beta-Ga2O3, Sn–Li defect pair (Sn_Ga–Li_Ga), charge -1, on the Ga site with 6 O at 1.94 to 2.07 Å, atom: O with 1 Ga at 1.80 Å, 1 Sn at 1.97 Å and 1 Li at 2.07 Å, 2.0 Å from the defect | PBEsol ΔSCF on r2SCAN geometries (remark: such values missed their lab check) | oxygen 1s core-electron binding energy minus its value at the same site in the defect-free lattice: -0.77 eV | ΔEB(O 1s) relative to the perfect-crystal O site average: -0.99 eV
near-interface O vacancy in Si4O5N2/Si(001), 1.3 Å into the Si from interface 2, total charge 0, reaction: Si-Si + H2 → Si-H + H-Si | DFT-r2SCAN (remark: one path at one site in one model; only H's modes are counted; not checked against measurements) | forward-barrier shift from zero-point motion with hydrogen: -0.053 eV | ΔE_ZPE‡ (forward, D): -0.037 eV | zero-point shift of the backward barrier, protium: -0.095 eV | ΔE_ZPE,rev (D): -0.067 eV | ZPE correction to ΔE_rxn with ordinary hydrogen (protium): 0.043 eV | zero-point energy correction to the reaction energy, with deuterium: 0.030 eV
free-standing (101) slab of tetragonal (P42/nmc) ZrO2 with 6 cation layers, indexed on a 3.6 × 3.6 × 5.2 Å cell, clean, co-doped with 1 Nb for Zr and 1 N for O per 45 Å² cell in the outermost cation layer | LDA on r2SCAN+rVV10 geometries (remark: not checked against measurements) | E_sol(Nb), monoclinic NbON consumed, monoclinic ZrO2 released: 0.430 eV per Nb | doping-induced change in the vacuum level difference (dopant-side surface minus opposite surface): -0.10 eV
atomic H adsorbed on Si-terminated CoSi2(111) precovered with 2.7 (Cp) per nm², 1.49 nm² cell | RPBE//rev-vdW-DF2 (remark: the same calculation in rev-vdW-DF2 missed its lab check on clean surfaces; the search may have missed a lower arrangement of the layer; the clean surface's cell may differ in width) | change in adsorption energy relative to the clean surface (positive = weaker binding): 0.03 eV
GaP [F-43m], Si on Ga's site at the Ga core of the perfect 60° dislocation, Burgers vector 1/2⟨110⟩, line along ⟨110⟩, glide plane (111), core structure: glide set, with a 5/7 ring and a single period, one defect per 15.4 Å of line | HSE06 on r2SCAN geometries (remark: not checked against measurements) | ground-state charge of the core-segregated defect with EF at the middle of the band gap: -1 e | ground-state charge of the defect in bulk material away from the dislocation, EF at the middle of the band gap: 1 e
fully dehydroxylated α-quartz SiO2(0001) surface terminated by siloxane bridges, reaction WF6 → WF5* + F* (dissociative adsorption), periodic cell with a 1.44 nm² cross section | rev-vdW-DF2//r2SCAN+rVV10 (remark: r2SCAN+rVV10 missed its lab check on barriers; another bond may react more easily; may be largely strain) | activation energy of the backward reaction: 0.06 eV
amorphous Al2O3 with 7.2 OH per nm², N atom (in C16H41N4Ta; bonded to C and Ta) of reacted Ta(NtBu)(NEt2)3 (turned into C16H41N4Ta (with H2 from the slab, on O)), coverage 0.45 per nm² | HSE06 ΔSCF on r2SCAN+rVV10 geometries (remark: not checked against measurements; one small patch, and a learned potential made the glass; the surface is metastable, as it has a lower form; other products may be lower) | core-level N 1s binding-energy shift (relative to N bonded to C and Ta in gaseous Ta(NtBu)(NEt2)3): 0.03 eV
amorphous In-Ga oxide (In:Ga = 1:2), O atom (bonded to 2 In and 1 Ga; to 3 In and 1 Ga without the defect; 3.96 Å from the defect) at an O vacancy holding one H (charge -1; as H on metal; the missing O was bonded to 3 In and 1 Ga; nearest metals Ga at 1.8 Å, In at 2.2 Å, In at 2.4 Å, In at 2.7 Å and Ga at 2.8 Å) | DFT-r2SCAN (remark: such values missed their lab check; a learned potential made the glass; metals trap two of the electrons, and in HSE06 such forms are almost never as stable as charge +1; includes a lasting rearrangement of the glass) | C_Q (e²qQ/h) of ¹⁷O: 5.51 MHz | electric field gradient asymmetry parameter: 0.39
amorphous multicomponent oxide with In, Ga and Zn cations in a mole ratio of 2:1:3, O atom (bonded to 1 In and 3 Zn; 3.55 Å from the defect) at an O vacancy (charge +2; the missing O was bonded to 1 In, 1 Ga and 2 Zn; nearest metals Zn at 2.1 Å, Zn at 2.3 Å, In at 2.4 Å, Ga at 2.4 Å and Zn at 3.3 Å) | HSE06 on r2SCAN geometries (remark: such values missed their lab check; a learned potential made the glass) | C_Q (e²qQ/h) of ¹⁷O: -3.24 MHz
Si–O bond cleavage in Si(OSiH3)2(OH)-OSiH3 (a cluster model of SiO2) by H3PO4 together with H3O⁺ in aqueous solution, associative mechanism, 3 additional explicit waters, preformed etchant complex at 1 mol/L | r2SCAN-D4/SMD//B3LYP-D4 (remark: this method missed its lab check; the change with temperature is unreliable) | log10(k_Eyring/s⁻¹) per bond at 80 °C with 1 mol/L pre-associated etchant: 0.0 | log10(k_Eyring/s⁻¹) per bond at 160 °C with 1 mol/L pre-associated etchant: 0.1
gas-phase dissociative ionization e⁻ + HfCp(NMe2)3 → HfCp(NMe2)2 + NMe2⁺ (rearranged) + 2 e⁻ | B2GP-PLYP-D3(BJ)//ωB97X-D3(BJ) (remark: not checked against measurements) | thermochemical threshold at 0 K: 9.73 eV
hydroxylated monoclinic ZrO2(-111) surface (4.5 bridging OH/nm²), Si atom (bonded to 2 H and 2 Cl, and to 2 O of the surface) of intact adsorbed SiH2Cl2, adsorbed at a surface density of 0.75 × 10¹⁴ per cm² | r2SCAN ΔSCF on r2SCAN+rVV10 geometries (remark: not checked against measurements; at best metastable, as a reacted form is lower; a bond of the surface opens) | Si 2p3/2 XPS chemical shift vs. Si bonded to 2 H and 2 Cl in SiH2Cl2 vapor: -2.58 eV | initial-state component of the Si 2p3/2 chemical shift with respect to silicon bonded to 2 hydrogen and 2 chlorine atoms in gaseous SiH2Cl2: -0.84 eV | Si 2p3/2 final-state shift with respect to Si bonded to 2 H and 2 Cl in the free SiH2Cl2 molecule: -1.74 eV
o-HfO2 [Pca21], H–Al defect pair (H_i–Al_Hf), charge +1, spin 1/2, about C1 symmetry, nucleus: Hf with 7 O at 2.05 to 2.26 Å, 2.13 Å from the atom with the most spin | r2SCAN on HSE06 geometries (remark: a lower, rearranged state exists; the electron may be partly the host's own) | atomic spin population (Voronoi partitioning): -0.007 electrons
V_O–H complex near the a-Al2O3/a-SiO2 interface, at a depth of 2.1 Å in amorphous Al2O3 from interface 1 | DFT-r2SCAN (remark: one site in one model; a metastable level in HSE06; the glass itself may hold the carrier; the passivant doesn't stay bonded at the defect; its depth differs with its charge; the same calculation in HSE06 missed its lab check) | defect level (+2/+1) above EV of a-Al2O3: 0.01 eV
N-on-O substitutional defect near the amorphous HfO2/amorphous InGaZn4O7 heterointerface, 0.2 Å from interface 2 in a-InGaZn4O7, coordinated by 2 Hf and 1 Zn | DFT-HSE06 (remark: one site in one model; this method missed its lab check) | isotropic N-14 hyperfine coupling constant of the atom with the largest spin density, charge state 0: 23.1 MHz
amorphous multicomponent oxide with In, Ga and Zn cations in a mole ratio of 1:2:1, 13 non-hydroxyl O atoms (those within 4 Å of the defect) at interstitial H (charge +1; as a hydroxyl; nearest metals Ga at 2.4 Å, Ga at 2.5 Å, Zn at 2.9 Å, In at 3.1 Å and Ga at 3.2 Å) | DFT-r2SCAN (remark: not checked against measurements; a learned potential made the glass; without the cell's charged background, about 0.2 eV higher per unit of positive charge) | mean O 1s binding energy shift in the initial-state approximation, relative to the same atoms without the defect: 0.07 eV